First-principles data

HSE06 predicts that Cr on Al's site in InAl3P4 [P-43m] (an ordered alloy) has a d_min(Cr–P), q = -2 of 2.45 Å and an off-center displacement of Cr (charge state -2) of 0.00 Å.